WC predicts that CrBO4 (I-4) has a volume of 12.3 Å³ per atom.